DFT results

ωB97M-V/SMD//B3LYP-D4 run on transition state in the aqueous cleavage of the Si-Si bond of Si(SiH3)2(OH)-SiH3 (a cluster model of silicon) by H3PO4, 3 further explicit waters, etchant at 1 mol/L, direct path with no adduct; at this point: Si-O forms, Si-Si breaks and H transfer finished: WBI(Si–Si_leaving) = 0.07, central Si atomic charge (IAO) = 1.00 e, intrinsic atomic orbital (IAO) charge of the departing silicon = -0.26 e, Si-O Wiberg bond order (forming bond) = 0.65
ωB97M-V/SMD//B3LYP-D4 run on the first transition state in the aqueous cleavage of the Si-Si bond of Si(SiH3)(OH)2-SiH3 (a cluster model of silicon) by HF, 3 further explicit waters, etchant at 1 mol/L, associative path; at this point: Si-F forms and 2 H transfers finished: WBI(Si–Si_leaving) = 0.93, central Si atomic charge (IAO) = 1.09 e, intrinsic atomic orbital (IAO) charge of the departing silicon = 0.33 e, Si-F Wiberg bond order (forming bond) = 0.20